DFT results

* clean α-Al₂O₃(0001) slab, surface Al atom (bonded to 3 O, and to O of the adsorbate; 0.2 Å above the adsorbate-free surface's top heavy atom; one of 3 alike) beside intact adsorbed dicobalt hexacarbonyl tert-butylacetylene, adsorbed at an areal density of 0.73/nm²: HSE06 ΔSCF on r2SCAN+rVV10 geometries (remark: its lab check passed, but had no case like this; a bond of the surface opens) Al 2p3/2 binding energy shift relative to the substrate peak 0.26 eV